compound, symmetry, system, theory, least direct gap by G0W0 from r2SCAN [eV], excess of the least direct gap over the band gap by G0W0 from r2SCAN [eV]
Sn2CdBeP4, I-4, start: r²SCAN, G₀W₀@r2SCAN, 1.65, 0.00